Calculated properties

Sc₂Pt₂Pd₂ZnCd [P4̄m2] by SG4 -> N(E) within ~0.4 eV of E_F 0.447 states/eV per atom
TaMo2ReSe8 [Pmm2] by r2SCAN+rVV10 -> N(E) within ~0.4 eV of E_F 0.387 states/eV per atom, spin polarization near the Fermi level 5.19 %, largest single-site spin moment (m_max) 0.309 Bohr magnetons
CuSiP₂ [I4̄2d] by r²SCAN -> N(E) within ~0.4 eV of E_F 0.478 states/eV per atom, c11 106.4 GPa, c12 110.6 GPa, c13 85.98 GPa, c33 140.6 GPa, c44 27.68 GPa
LaY₄Al₅ [P4/mmm] by LDA -> N(E) within ~0.4 eV of E_F 0.478 states/eV per atom
Sr₂SnRuO₆ [C2/m] by r²SCAN -> N(E) within ~0.4 eV of E_F 0.293 states/eV per atom, spin polarization near the Fermi level -99.35 %, largest single-site spin moment (m_max) 1.450 Bohr magnetons, SrSnO₃–SrRuO₃ mixing energy (Imma endmembers as reference) 52.31 meV atom⁻¹
Zr5CuSb3 [P63/mcm], Au substituting for Cu, 1 in 4 by PBEsol -> N(E) within ~0.4 eV of E_F 0.586 states/eV per atom
CuO (cupric oxide) [P4₂/mmc], Cu-site Pd (Pd_Cu), Pd doping level: 12.5% by HSE06 -> N(E) within ~0.4 eV of E_F 0.354 states/eV per atom
La₂SeSTe₄, neutral Se vacancy (V_Se) in a sheet, 32-atom host supercell by r2SCAN+SOC -> N(E) within ~0.4 eV of E_F 0.234 states/eV per atom
Ni₉Zn₂Sb [P4/mmm] by PBEsol -> N(E) within ~0.4 eV of E_F 1.060 states/eV per atom, spin polarization near the Fermi level -29.63 %, largest single-site spin moment (m_max) 0.429 Bohr magnetons
B₄AlSb₃As₂ [Imm2] by r²SCAN -> N(E) within ~0.4 eV of E_F 0.074 states/eV per atom
Ag2CuSbTe4 [I-42m] by HSE06 -> N(E) within ~0.4 eV of E_F 0.226 states/eV per atom
Ba₂Pd₄AuGe₃ [P4̄m2], Au-site Hg (Hg_Au), 1 out of 4 by HISS -> N(E) within ~0.4 eV of E_F 0.388 states/eV per atom
HfPtCuIn [F4̄3m] by LDA -> N(E) within ~0.4 eV of E_F 0.365 states/eV per atom
HfTa2Nb3C6 [P3m1], P substituting for C (site 5 of 6), 1 in 24 by HSE06 -> N(E) within ~0.4 eV of E_F 0.241 states/eV per atom
Au2Pd3Sn2 [C2/m], Cd substituting for Au, 1 in 8 by r²SCAN -> N(E) within ~0.4 eV of E_F 0.350 states/eV per atom
Mg₂Pt₃Pd₈ [P1̄] by PBEsol -> N(E) within ~0.4 eV of E_F 1.075 states/eV per atom, Voigt–Reuss–Hill shear modulus 65.10 GPa, isotropic Young's modulus in the Voigt–Reuss–Hill (VRH) scheme 175.0 GPa, ν (Hill average) 0.344, polycrystalline longitudinal elastic wave velocity v_l 4.625 km/s, polycrystalline transverse sound velocity 2.256 km/s
A15 V3Pd [Pm-3n], Sn substituting for V, 1 in 24 by SCAN+rVV10 -> N(E) within ~0.4 eV of E_F 1.121 states/eV per atom
KV₅S₈ [C2/m], neutral vanadium vacancy (Vac_V) (site 2 of 3), 28-atom host supercell by PBEsol -> N(E) within ~0.4 eV of E_F 0.591 states/eV per atom, spin polarization near the Fermi level 4.22 %, net magnetic moment of the simulation cell (spin only) 1.929 Bohr magnetons, largest single-site spin moment (m_max) 0.725 Bohr magnetons
Ta₂N (ditantalum nitride) [P3̄1m] by optPBE-vdW -> N(E) within ~0.4 eV of E_F 0.380 states/eV per atom
Pt₄In [C2/c], In-site Zn (Zn_In), 1 out of 6 by r²SCAN -> N(E) within ~0.4 eV of E_F 0.593 states/eV per atom
TiTa2VC3 [R3m] by PBEsol (remark: doubtful: the average over energy may be far from the value at the Fermi level itself, and can even change the other way) -> N(E) within ~0.4 eV of E_F 0.542 states/eV per atom
lautite (CuAsS) by r²SCAN -> N(E) within ~0.4 eV of E_F 0.075 states/eV per atom
Y₂SiS [I4₁/amd], S-site Cl (Cl_S), Cl doping level: 25% by r²SCAN -> N(E) within ~0.4 eV of E_F 0.176 states/eV per atom
Hf₂PdNi₉ [P4/mmm] by PBEsol -> N(E) within ~0.4 eV of E_F 1.112 states/eV per atom, spin polarization near the Fermi level -11.02 %, largest single-site spin moment (m_max) 0.221 Bohr magnetons
Sc₆In₂O [Fm3̄m] by HSE06 -> N(E) within ~0.4 eV of E_F 0.854 states/eV per atom
Co4Ag5Cu3 [P3m1], Au substituting for Ag (site 5 of 5), 20% Au by PBEsol+SOC -> N(E) within ~0.4 eV of E_F 0.760 states/eV per atom, net magnetic moment of the simulation cell (spin only) 6.833 Bohr magnetons, largest single-site spin moment (m_max) 1.756 Bohr magnetons, max. abs. orbital moment on a single atom 0.114 Bohr magnetons
SrPtCuGa₂ [Cmme], Ga-site Sn (Sn_Ga) (5-fold site), 1 out of 12 by BEEF-vdW -> N(E) within ~0.4 eV of E_F 0.477 states/eV per atom
Fe5Pt4Ni4 [P-1], Mo substituting for Fe (next to 4 Fe, 3 Ni and 5 Pt), 1 in 10 by r²SCAN (remark: doubtful) -> N(E) within ~0.4 eV of E_F 0.791 states/eV per atom, spin polarization near the Fermi level -50.13 %, net magnetic moment of the simulation cell (spin only) 34.89 Bohr magnetons, largest single-site spin moment (m_max) 3.268 Bohr magnetons
SnSi₅C₂Ge₄ [P3m1], neutral Ge vacancy (V_Ge) (site 2 of 4), 36-atom host supercell by GFN1-xTB (tight binding) -> N(E) within ~0.4 eV of E_F 0.137 states/eV per atom
RuIr3 [P63/mmc], Co substituting for Ir, 1 in 18 by HSE06 -> N(E) within ~0.4 eV of E_F 0.772 states/eV per atom, spin polarization near the Fermi level 4.58 %, net magnetic moment of the simulation cell (spin only) 4.648 Bohr magnetons, largest single-site spin moment (m_max) 2.454 Bohr magnetons
Zr₂TaTe₆ [C2/m] by HSE06+D3(BJ) -> N(E) within ~0.4 eV of E_F 0.362 states/eV per atom
anti-CdI2-type tantalum hemicarbide, Ta-site Ga (Ga_Ta), 1 out of 18 by r2SCAN+rVV10 -> N(E) within ~0.4 eV of E_F 0.259 states/eV per atom